| Crystal | Space group | System | Theory | Result |
|---|---|---|---|---|
| hexagonal LaPt2In | P6_3/mmc, no. 194 | - | DFT-r2SCAN | calculated E_gap 0.00 eV |
| cubic perovskite CsHgCl3 | - | - | r2SCAN+rVV10 | density ρ 4.96 g cm⁻³; formation energy ΔE_cp relative to the most competing phases 7 meV atom⁻¹; E_coh 2.59 eV per atom |
| orthorhombic LiMgTa4O12 (100) | Cmmm, no. 65 | - | DFT-r2SCAN | workfunction 8.13 eV |
| MoAs2 | Cmc21 | - | DFT-r2SCAN | heat of formation -0.24 eV per atom |
| 2H-SnS2 (0001) | P-3m1, no. 164 | - | r2SCAN+rVV10 | specific surface energy 0.14 J/m^2 |
| tetragonal Os2TlP2 | I4/mmm, no. 139 | - | r2SCAN+rVV10 | total magnetic moment per atom 0.00 Bohr magnetons per atom |
| tetragonal BaIr2Sn2 | I4/mmm, no. 139 | no spin | DFT-PBE | heat of formation -0.39 eV per atom |
| hexagonal CuZn3Te4 | P6_3mc, no. 186 | - | DFT-PBE | mean atomic volume 28.4 Å³/atom |
| orthorhombic Li3CaAlTe2Se2 | Pnma, no. 62 | - | r2SCAN+rVV10 | heat of formation -1.33 eV per atom |
| tetragonal TiGeSi2O8 | P-4m2, no. 115 | - | r2SCAN+rVV10 | total magnetic moment per atom 0.00 Bohr magnetons per atom |
| perovskite CsCaF3 | - | - | r2SCAN+rVV10 | mean atomic volume 18.1 Å³/atom |
| TlSi2P2 | C2/m | - | DFT-HSE06 | calculated lowest direct bandgap 1.35 eV |